Compound, Symmetry, Case, Functional, Magnetic moment [μ_B/atom]
MnIn2S2Se2, C2, spins parallel, DFT-LDA, 0.71